crystal & case & functional & remark & result \\
\hline
O solute atom at the [1$\bar{1}$0]-axis Σ11 symmetric tilt CSL boundary on the (113) plane of fcc Rh & most energetically favourable site, 1 impurity atom per 0.84 nm² & r2SCAN & - & r$_{min}$(O–Rh) measured from the solute 1.97 Å; QTAIM charge of the O solute -0.92 e; Voronoi volume V$_V$ of solute O 10.0 Å^3 \\
O at the Rh/TaN coincidence phase boundary, (111) plane of Rh against the N-terminated (0001) plane of WC-type TaN & preferred site, area per solute 1.00 nm², surface cell ratio 16:13, relative rotation 13.9°, residual TaN strain 1.5% / 1.5% & r2SCAN & an idealized interface, with no sites tried inside the TaN & r$_{min}$(O–Rh) measured from the solute 1.96 Å; r$_{min}$(O–N) measured from the solute 2.58 Å; QTAIM charge of the O solute -0.79 e; Voronoi volume V$_V$ of solute O 12.4 Å^3 \\